Computed values

crystal & space group & system & measured & method & remark & result \\
\hline
NaAl2Ge2 & P-3m1 & - & - & PBEsol with the coupling to phonons & - & γ 7.25 mJ/(mol K²) \\
RbBS6 & P-4, No. 81 & - & - & r²SCAN & - & ΔEf -0.42 eV per atom \\
BaGe5 & P6/mmm, No. 191 & - & - & r²SCAN & - & net magnetic moment μ 0.00 μB per atom \\
α-HgS & - & - & band gap = 2.1 eV (red HgS) & HSE06 with spin-orbit coupling & - & single-axis share of the spin texture at the conduction band minimum in HSE06 64 %; HSE06 spin-splitting energy ΔE at the CBM 2 meV; HSE06+SOC band gap 2.13 eV; VBM spin splitting (HSE06) 54 meV; αR (CBM, HSE06) 0.17 eV Å; overall uniaxial spin fraction at the conduction band minimum in HSE06 64 % \\
TaHfInN4 & Ima2, No. 46 & - & - & r2SCAN, of the electrons alone, at long wavelengths & - & refractive index (RI) 2.875; birefringence δ 0.082 \\
CuCsHF5 & Ama2, No. 40 & - & - & r²SCAN & - & ρ_calc 3.75 g/cm3; formation energy ΔEcp relative to the most competing phases 34 meV/atom; crystal binding energy relative to isolated atoms 3.45 eV per atom \\
InCsF3 & Fm-3m, No. 225 & - & - & DD-r2SCANH with spin-orbit coupling & - & calculated band gap Eg 5.50 eV \\
SnPdLu & P-62m, No. 189 & element: Sn & - & r2SCAN, harmonic & - & single-axis r.m.s. atomic displacement √⟨u²⟩ of Sn at T = 298 K (r2SCAN meta-GGA) 0.079 Å \\
LiSb3O4Cl2 & Amm2, No. 38 & - & - & HSE06 & - & calculated direct band gap 3.52 eV; calculated band gap with SOC 2.86 eV \\
LuHI & R-3m, No. 166 & - & - & r2SCAN+rVV10 & - & net magnetic moment μ 0.00 μB per atom \\
Mo3InLiO8 & P3m1, No. 156 & - & - & r2SCAN+U & - & ΔEf -1.99 eV per atom \\
Hg2P3Cl & C2/c, No. 15 & - & - & HSE06 & - & calculated direct band gap 2.30 eV \\
AlSrSiN3 & Cc, No. 9 & - & - & r²SCAN & - & volume 12.2 Å3/atom \\
PdTlPS4 & P42/mcm, No. 132 & - & - & r²SCAN & - & high-frequency dielectric constant 5.05 \\
Rb2SiO3 & Cmcm, No. 63 & - & - & a symmetry test for piezoelectricity & - & largest ratio of the squared effective piezoelectric coefficient e31,f to the absolute permittivity 0.0 GPa; hydrostatic charge constant (dh) 0.0 pC/N; max. piezoelectric shear coefficient d_shear 0.0 pC/N; largest squared coupling factor of the thickness-shear mode 0.0 % \\
TaW2 & P-3m1 & - & - & r²SCAN & - & volume 16.5 Å3/atom \\
Pt3Mg4Sb4 & P-43m, No. 215 & - & - & r²SCAN & - & volume 22.3 Å3/atom \\
LiNaTeO4 & Pmc21, No. 26 & - & - & r²SCAN & - & volume 11.7 Å3/atom \\
BeTiC & P63/mmc, No. 194 & - & - & r²SCAN & - & ΔEf -0.63 eV per atom \\
Mn2KSbSe & C2/m, No. 12 & - & - & r2SCAN+rVV10 & - & volume 26.3 Å3/atom \\
YZrNbN3 & P3m1 & wavelength: 633, thickness: 10 & - & GGA-PBEsol & - & lowest of the three principal plasma energies 5.06 eV; R(633 nm) 74 %; plasmonic quality factor −ε1/ε2 at 633 nm 1.25; CIE 1976 lightness (L*) 85; CIELAB a* -3; b* color value (+ yellow, − blue) 22 \\
K2Ge2Se5 & C2/c, No. 15 & - & - & r2SCAN+rVV10 & - & net magnetic moment μ 0.00 μB per atom \\
VTaTe & P4/nmm, No. 129 & - & - & r2SCAN+rVV10 & - & net magnetic moment μ 0.00 μB per atom \\
Au2Se & R-3m & - & - & HSE06 & - & calculated direct band gap 1.93 eV; calculated band gap with SOC 1.74 eV \\
InNiZr & P-62m, No. 189 & wavelength: 633, thickness: 10 & - & r2SCAN+rVV10, for the best-conducting or the mean polarisation & - & ħω_p of the lowest plasmon (most conductive polarisation or polarisation average) 14.32 eV \\
SmOF & R-3m & - & - & r²SCAN & 4f levels left out & calculated direct band gap 5.14 eV \\
ordered Ta0.5Nb0.5Cl4 & C2, No. 5 & - & - & r2SCAN+rVV10 & - & ρ_calc 3.81 g/cm3; formation energy ΔEcp relative to the most competing phases 23 meV/atom; crystal binding energy relative to isolated atoms 4.19 eV per atom \\
PbGeS3 & Cmc21, No. 36 & - & - & r2SCAN+rVV10 & - & ΔEf -0.50 eV per atom \\
HfSiTe & P4/nmm, No. 129 & - & - & r²SCAN & - & ΔEf -0.79 eV per atom \\
InCuSi2As4 & I-4, No. 82 & - & - & r2SCAN+rVV10 & - & calculated band gap Eg 0.90 eV \\
NiMgF6 & P312, No. 149 & - & - & r2SCAN+U & - & modulus of elasticity in shear 43.4 GPa; Young modulus 109 GPa \\
Sn3Sr5 & I4/mcm, No. 140 & - & - & r2SCAN+rVV10 & - & highest Drude plasma frequency along any direction 0.72 eV; difference between the maximum and minimum plasma frequencies 0.17 eV \\